{"compound": "Fe2CoRh", "space_group": "P4/mmm, tetragonal", "method": "r²SCAN", "net magnetic moment μ [Bohr magnetons per atom]": 2.3}
{"compound": "CsRb2MoF6", "space_group": "P21/c, monoclinic", "method": "r²SCAN+U", "average electron effective mass [m_0]": 0.52}
{"compound": "LaAgSn2Se4", "space_group": "P2/m, monoclinic", "method": "r²SCAN+rVV10", "zz component of the Ag electric-field-gradient tensor in its principal axis system [×10²¹ V/m²]": 1.99, "EFG asymmetry (Ag)": 0.14, "zz component of the La electric-field-gradient tensor in its principal axis system [×10²¹ V/m²]": -3.66, "EFG asymmetry (La)": 0.61, "magnitude of C_Q(La) [MHz]": 18.2, "highest NQR transition frequency for La [MHz]": 3.75}
{"compound": "NaLiVBr6", "space_group": "C2, monoclinic", "method": "r²SCAN+U+rVV10", "electron effective mass at 9° from the c axis [m_0]": 1.9, "electron effective mass m* along a direction tilted 9° from the reciprocal axis a* [m_0]": 2.9, "conduction-band effective mass along b [m_0]": 3.0}
{"compound": "CaNi2RhB", "space_group": "P4/mmm, tetragonal", "method": "r²SCAN", "shear modulus [GPa]": 69.2, "Young modulus [GPa]": 180, "Poisson coefficient": 0.30, "ρ_calc [g/cm3]": 6.88, "K [GPa]": 151, "universal anisotropy index (5G_V/G_R + K_V/K_R − 6)": 0.69}
{"compound": "Y3PtCu3", "space_group": "Imm2, orthorhombic", "method": "r²SCAN", "Cu–Cu nearest-neighbor distance [Å]": 2.48, "nearest-neighbour bond length d(Pt–Cu) [Å]": 2.48, "nearest-neighbour bond length d(Y–Cu) [Å]": 2.81, "nearest-neighbour bond length d(Y–Pt) [Å]": 2.85}
{"compound": "Ti4Ta2Mo", "space_group": "P-1, triclinic", "method": "r²SCAN", "ω_p [eV]": 3.60, "square root of the mean-square Fermi velocity [×10⁵ m/s]": 2.61, "figure of merit ρ_0λ [×10⁻¹⁶ Ω m²]": 10.6, "lowest free-carrier plasma energy [eV]": 3.28, "ħω_p (max) [eV]": 4.10, "ρλ along the most favorable axis [×10⁻¹⁶ Ω m²]": 8.22}
{"compound": "ZrPt9Zn2", "space_group": "P4/mmm, tetragonal", "method": "r²SCAN", "zz component of the Zr electric-field-gradient tensor in its principal axis system [×10²¹ V/m²]": -0.71, "EFG asymmetry (Zr)": 0.00, "magnitude of C_Q(Zr) [MHz]": 3.02, "highest NQR transition frequency for Zr [MHz]": 0.906, "zz component of the Zn electric-field-gradient tensor in its principal axis system [×10²¹ V/m²]": 0.25, "EFG asymmetry (Zn)": 0.00}
{"compound": "KCuZrSe3", "space_group": "Cmcm", "method": "r²SCAN", "a-axis electron effective mass [m_0]": 0.25, "conduction-band effective mass along b [m_0]": 6.0, "electron effective mass along [001] [m_0]": 7.0}
{"compound": "Ba2PtF6", "space_group": "Cmce, orthorhombic", "method": "r²SCAN shifted to the HSE06 gap", "photon energy hν at the 1 per micron onset of direct absorption [eV]": 4.80, "calculated absorption edge offset above E_g [eV]": 0.14, "photon energy hν at the 10 per micron onset of direct absorption [eV]": 6.75, "direct absorption coefficient at 589 nm [per μm]": 0.00, "maximum theoretical PV efficiency for a 0.5-micrometer-thick absorber (direct absorption only) [%]": 0.0}
{"compound": "YRu2RhC", "space_group": "P4/mmm, tetragonal", "method": "r²SCAN", "ω_p [eV]": 4.48, "square root of the mean-square Fermi velocity [×10⁵ m/s]": 5.00, "figure of merit ρ_0λ [×10⁻¹⁶ Ω m²]": 13.0, "lowest free-carrier plasma energy [eV]": 3.97, "ħω_p (max) [eV]": 4.71, "ρλ along the most favorable axis [×10⁻¹⁶ Ω m²]": 11.9}
{"compound": "Ca2ScPt4Al3", "space_group": "P-4m2, tetragonal", "method": "r²SCAN", "calculated band gap in the presence of spin-orbit coupling [eV]": 0.00}